Computed values

DFT-HSE06 run on Hf on S's site in free-standing monolayer 2H-MoS2 (remark: not checked against measurements) finished: formation energy when neutral (from hcp Hf and α-S) = 2.59 eV
HISS + one-dimensional multiphonon theory with HSE06 coupling run on β-gallium oxide [C2/m], substitutional Tc on the Ga site, on Ga bonded to 6 O at 2.00 Å on average, magnetization 3 μB per cell at charge +1 and 2 μB per cell at charge 0 (remark: other routes probably dominate; such values missed their lab check badly, and real capture can be far faster) finished: direct NMP electron capture cross section, 300 K, charge state +1 = 5.7e-16 cm²
DFT-HSE06 run on interstitial O in amorphous In2O3, at a site where it rests at charge 0 as a peroxide ion, with O bonded to In at 2.13 Å, In at 2.21 Å, and O bonded to In at 2.18 Å, In at 2.28 Å, Fermi level at the conduction band minimum, against ½O2 (remark: a learned potential made the glass; not checked against measurements, and a related check on crystals missed; a single hole may be bound too weakly; one site in one model) finished: charged-state formation energy (q = -1) = 0.82 eV
r2SCAN+rVV10 run on bare W(110), reaction SiH(NMe2)3 → SiH(NMe2)2* + NMe2* (SiH(NMe2)3 = tris(dimethylamino)silane) at a full inhibitor layer of (dimethylamino)trimethylsilane (bound by SiMe3(NMe2) → SiC5H14N* + ½ H2; 2.0 per nm²), 1.48 nm² cell (remark: an unconfirmed saddle; other bonds change too; the inhibitors move aside, over an unknown barrier) finished: qB(reacting Si, TS) from Bader charge analysis = 1.49 e, qB(reacting N, TS) from Bader charge analysis = -1.21 e
HSE06-D3(BJ)//r2SCAN+rVV10 with a CCSD(T) cluster correction run on NH2/NH-terminated β-Si3N4(0001) (6.0 NH2/nm², 6.0 NH/nm²), etch step (*N)2(*NH)SnF + H2O(g) → (*N)2SnF(OH)···*NH2 (H2O adding across the Sn-N back bond (to *NH); Sn in place of the reacting Si atom), supercell cross-section 1.50 nm² (remark: not checked against measurements) finished: adsorption energy ΔE_ads of the unreacted species (more negative = more strongly bound) = -0.40 eV, ΔE_rxn from isolated reactants to product = -0.74 eV
transition-state theory with Eckart tunneling on r2SCAN-D4//ωB97X-D3(BJ) run on gas-phase reaction IrF6 + HCOOH → Ir(HCOO)F5 + HF (remark: the same calculation in ωB97M-V missed its lab check on rates; strong spin-orbit coupling is left out) finished: common logarithm of the high-pressure limiting rate coefficient in cm³ molecule⁻¹ s⁻¹ at 100 °C = -37.0, common logarithm of the high-pressure limiting rate coefficient in cm³ molecule⁻¹ s⁻¹ at 200 °C = -31.8, common logarithm of the high-pressure limiting rate coefficient in cm³ molecule⁻¹ s⁻¹ at 300 °C = -28.3, common logarithm of the high-pressure limiting rate coefficient in cm³ molecule⁻¹ s⁻¹ at 400 °C = -25.8
harmonic transition-state theory on r2SCAN+rVV10//rev-vdW-DF2 run on surface reaction Mo(NH)Cl3(ads) → MoNCl3(ads) + H(ads) on the Mo/N-terminated (001) plane of β-Mo2N (remark: the same calculation in rev-vdW-DF2 missed its lab check on barriers) finished: log10 of the reverse reaction rate per site in s⁻¹ at unit coverages and 300 °C = 2.5
optB88-vdW//r2SCAN+rVV10 run on model native oxide of Cu: Cu2O(100), bridging OH coverage 5.6 per nm², tricarbonyl(trimethylenemethane)ruthenium adsorbed, simulation cell cross-section 1.43 nm² (remark: not checked against measurements) finished: adsorption energy for molecular (undissociated) adsorption, negative if favourable = -0.74 eV
ωB97M-V//ωB97X-D3(BJ) run on gaseous SnF3(NHMe2), name: (dimethylamine)trifluorotin (remark: not checked against measurements) finished: adiabatic electron affinity (AEA) with the anion as a loose complex of fragments = 3.37 eV
rev-vdW-DF2//r2SCAN+rVV10 run on amorphous SiO2 at 4.1 OH per nm² with surface O-WF5* formed via O-H* + WF6 → O-WF5* + HF, H2 adsorbed, simulation cell cross-section 1.45 nm² (remark: not checked against measurements; one patch of a glass that a learned potential made; the reference surface relaxed to a lower form; the slab has a lower form) finished: adsorption energy for molecular (undissociated) adsorption, negative if favourable = -0.05 eV
LAK + Landauer transport run on H at the Σ11 (113)[1-10] STGB of Ir (fcc), interstitial segregant, 2.72 atoms/nm² of boundary (remark: the same calculation in r2SCAN missed its lab check on pure metals' clean boundaries; may not be converged) finished: increase in resistance-area product over the clean boundary = 0.005 fΩ m², specific resistance = 0.304 fΩ m², mean probability of electron backscattering at the interface = 37.9 %, conductance per area from the Landauer formula = 1.247 ×10¹⁵ S/m²
transition-state theory on optB88-vdW//r2SCAN+rVV10 run on amorphous HfO2 with 6.7 OH/nm², reaction [C5H13O2Si]* + Hf(NEtMe)4 → NEtMe* + [C5H13O2Si]Hf(NEtMe)3* (Hf(NEtMe)4 = tetrakis(ethylmethylamido)hafnium) at a full inhibitor layer of trimethoxy(propyl)silane (bound by Si(nPr)(OMe)3 + H* → SiC5H13O2* + CH4O; 2.5 per nm²), supercell area 1.19 nm², p_gas = 10 Pa (remark: not checked against measurements; from a constrained structure, not a true saddle; one patch of a glass that a learned potential made; the final products' energy is unknown; with estimated vibrations) finished: log10 of the net rate per site in s⁻¹ at 150 °C, ignoring competing reactions = -26.9, log10 of the net rate per site in s⁻¹ at 250 °C, ignoring competing reactions = -23.1, log10 of the net rate per site in s⁻¹ at 350 °C, ignoring competing reactions = -20.6
ωB97M-V//ωB97X-D3(BJ) run on dissociative electron attachment to gas-phase ReO2Cl yielding Cl⁻ and ReO2 (remark: not checked against measurements) finished: 0 K thermochemical threshold energy = 1.20 eV
r2SCAN ΔSCF on r2SCAN+rVV10 geometries run on clean NiAl(110) slab, C atom (in C4H10Ga; bonded to 3 H and C; one of 2 alike) of reacted GaEt3 (split into C4H10Ga (on Al and Ni) and C2H5 (on Al and Ni)), adsorption density 1.08 nm⁻² (remark: its lab check passed, but had no case like this; other products may be lower) finished: BE(C 1s) relative to the Fermi edge with single-line experimental calibration = 284.52 eV
r2SCAN+rVV10 run on hydroxylated wz-ZnO(0001) (5.6 μ-OH nm⁻²), surface O atom (bonded to H and Zn, and to Zn of the adsorbate; 0.6 Å above the adsorbate-free surface's top heavy atom) beside the adsorbed product of the step O-ZnEt* + O3 → O-Zn(OOOEt)* (earlier: ZnEt2 binds at O-H and loses Et as C2H6), adsorption density 0.92 nm⁻² (remark: the slab has an unscreened polarization field; the product may have lower forms) finished: bond length d(O-H) = 0.96 Å, bond length d(O-Zn) = 2.00 Å, O(surface)-Zn(adsorbate) bond distance = 1.98 Å
optB88-vdW//rev-vdW-DF2 run on MoCl5/Mo(321) adsorption system (remark: the same calculation in rev-vdW-DF2 missed its lab check on binding energies; some starts fell apart, so it may be short-lived) finished: free energy of adsorption with harmonic vibrational contributions at 200 °C and 10 Pa = -5.45 eV, free energy of adsorption with harmonic vibrational contributions at 300 °C and 10 Pa = -5.17 eV, free energy of adsorption with harmonic vibrational contributions at 400 °C and 10 Pa = -4.88 eV
DFT-HSE06 run on rutile GeO2 [P42/mnm], Al on Ge's site, charge 0, spin 1/2, about Cs symmetry finished: integrated spin density summed over all Al sites = -0.01 electrons, integrated spin density summed over all Ge sites = -0.02 electrons, integrated spin density summed over all O sites = 1.03 electrons
DFT-HSE06 run on V_O in a-Ga-Zn-O (Ga:Zn = 1:1), simulation cell of 162 atoms, sample ID 3 (remark: a learned potential made the glass; not checked against measurements; the RPA puts such levels lower in energy) finished: EC − ε(+2/0) with each charge state at its lowest-energy site = 0.17 eV
DFT-r2SCAN run on amorphous HfO2 sandwiched between two Pt(111) electrodes, O atom (bonded to 3 Hf at 2.00 to 2.10 Å; 3.4 Å into the amorphous HfO2 from the electrode's outer plane) in a stack (remark: one small model of the interface; the stack has a lower, rebuilt form) finished: Bader charge on O in the ground state = -1.32 e, core-hole-induced increase in on-site electron occupation for bands within about 1 eV of EF = 0.00
rev-vdW-DF2 run on SiCl3CH3/Cu(111) adsorption system finished: change in zero-point vibrational energy (ZPVE) upon adsorption = 0.01 eV, q_ads (Bader) = -0.04 e, work-function difference between the surface with and without the adsorbate, one adsorbate per 0.9 nm² = -0.30 eV, highest harmonic vibrational frequency of the adsorbate = 3038 1/cm
r2SCAN ΔSCF on r2SCAN+rVV10 geometries run on clean RuAl(110) slab, N atom (bonded to 2 C and Zr; N-C 1.45 Å, N-Zr 2.12 Å) of intact adsorbed Zr(NMe2)4, adsorption density 1.00 nm⁻² (remark: its lab check passed, but had no case like this; the hole is probably overscreened in this small cell; a charge-transfer final state, so the main line may lie higher) finished: BE(N 1s) relative to the Fermi edge with single-line experimental calibration = 397.71 eV
DFT-r2SCAN run on a-InGaZnO4 (cooling rate 3 K/ps), O atom (bonded to 3 In and 1 Zn; 2.89 Å from the defect) at interstitial H (charge -1; as H on metal; nearest metals Zn at 1.8 Å, In at 2.0 Å, In at 2.4 Å, Ga at 2.7 Å and Ga at 2.7 Å) (remark: not checked against measurements; a learned potential made the glass; usually not the lowest form at this charge; without the cell's charged background, about 0.2 eV higher per unit of positive charge; with the core hole its sign may differ) finished: initial-state ΔBE(O 1s) vs. the O mean in the defect-free film = -0.29 eV, change in the atom's initial-state O 1s binding energy on introducing the defect = -0.18 eV
DFT-HSE06 run on BN [F-43m], Si on B's site, in its lowest form at each charge (remark: a charge isn't stable at this strain; not checked against measurements) finished: ΔE^f (q = -1, EF = Ev, hydrostatic, ΔV/V0 = -1.5%) = 394 meV, E_f(ε) − E_f(0) for charge state q = -1 with EF at the VBM, biaxial strain ε = -2% in the (001) plane, most favorable orientation = 703 meV, E_f(ε) − E_f(0) for charge state q = -1 with EF at the VBM, biaxial strain ε = +2% in the (001) plane, most favorable orientation = -1002 meV
DD-r2SCAN run on zinc blende Si0.5Ge0.5, substitutional Ir on the Si site, alloy with ordered site occupancies, energetically preferred defect structure taken separately for each charge (remark: not checked against measurements) finished: defect relaxation volume in charge state +1 at EF = E_VBM = -0.1 Å^3, Ω_rel for q = +1 with EF at the conduction-band minimum = -2.7 Å^3, sensitivity of the defect formation energy to biaxial tensile strain in the (001) plane, charge state +1, electron chemical potential at the VBM = 1 meV/%, formation energy change per unit tensile strain under [110] uniaxial stress, q = +1, EF at the valence band maximum = 0 meV/%